When hexagonal Ca₅(AsO₄)₃(O₂) [P6₃/m, #176] is calculated with HSE06, the sizes of the largest moments within atomic spheres (O) is 0.35 μB.

When KCuVBr5 [C2/c] is calculated with HSE06, the sizes of the largest moments within atomic spheres (V) is 1.87 μB.

We ran HSE06 on Ra2LaPtO6 [Fm-3m] and found that its sizes of the largest moments within atomic spheres (Pt) is 0.46 μB.

We ran HSE06 on monoclinic Ag₂Cu₂AsO₆ [C2/m, #12] and found that its sizes of the largest moments within atomic spheres (Cu) is 0.99 μB and its sizes of the largest moments within atomic spheres (O) is 0.23 μB.

When trigonal LiAgRhCl₆ [P3̄1c, #163] is calculated with HSE06, the sizes of the largest moments within atomic spheres (Rh) is 0.56 μB.

When trigonal K₃Cu₂VCl₉ [P3̄m1, #164] is calculated with HSE06, the sizes of the largest moments within atomic spheres (V) is 1.86 μB, the sizes of the largest moments within atomic spheres (Cu) is 0.35 μB and the sizes of the largest moments within atomic spheres (Cl) is 0.13 μB.

When NaSrCdF6 [P312] is calculated with HSE06, the sizes of the largest moments within atomic spheres (Cd) is 0.22 μB and the sizes of the largest moments within atomic spheres (F) is 0.14 μB.

We ran HSE06 on monoclinic KCa₂CeBr₈ [P2/m, #10] and found that its sizes of the largest moments within atomic spheres (Ce) is 0.99 μB.